YHg$_3$ (P6$_3$/mmc, hexagonal) by r2SCAN+rVV10 → magnetic moment per atom 0.00 μB per atom
Na$_2$SrSnS$_4$ (I-42m, tetragonal) by DFT (r2SCAN) → magnetic moment per atom 0.00 μB per atom
Ba3Cu2Sc2O5S2 (I4/mmm) by DFT (r2SCAN) → magnetic moment per atom 0.00 μB per atom
Li$_5$P (P6/mmm, hexagonal) by DFT (r2SCAN) → magnetic moment per atom 0.00 μB per atom
La$_2$O$_2$(SO$_4$) (I-42m, tetragonal) by r2SCAN+D4 → magnetic moment per atom 0.00 μB per atom
PdBrF (P2$_1$, monoclinic) by rev-vdW-DF2 → magnetic moment per atom 0.00 μB per atom
GaSiSe3 (R-3) by HSE06+D3 → magnetic moment per atom 0.00 μB per atom
ScRhO$_3$ (R3c, rhombohedral) by r2SCAN+rVV10 → magnetic moment per atom 0.00 μB per atom
MgGeN$_2$ (I-42d, tetragonal) by hybrid DFT (HSE06) → magnetic moment per atom 0.00 μB per atom
LiLaSn$_2$ (P2$_1$/m, monoclinic) by DFT (r2SCAN) → magnetic moment per atom 0.00 μB per atom
NiIrZn$_2$ (Fm-3m, cubic) by DFT (r2SCAN) → magnetic moment per atom 0.00 μB per atom
ZrGeTe4 (Cmc21) by HSE06+D3 → magnetic moment per atom 0.00 μB per atom